Simulation summary

orthorhombic tridymite (SiO2) (space group #20), (110) face, 8.7 Å film by PBEsol → surface energy 1.10 J/m2; vs lab value: SiO2 (phase not stated): mean surface energy = 0.287 J/m² (surface free energy in vacuo)